{"compound": "M'-dysprosium tantalate", "method": "SCAN", "remark": "not the ground state", "largest single-site spin moment (m_max) [μ_B]": 4.911}
{"compound": "FeCdMg6O8", "space_group": "P4/mmm", "method": "GGA-PBE", "largest single-site spin moment (m_max) [μ_B]": 3.545}
{"compound": "Ni2CoTeO6", "space_group": "R3", "method": "GGA-PBE", "largest single-site spin moment (m_max) [μ_B]": 2.485}
{"compound": "MnBr2 (manganese dibromide)", "system": "freestanding sheet, strained +1% along both in-plane axes", "method": "LDA (VWN)", "largest single-site spin moment (m_max) [μ_B]": 4.450}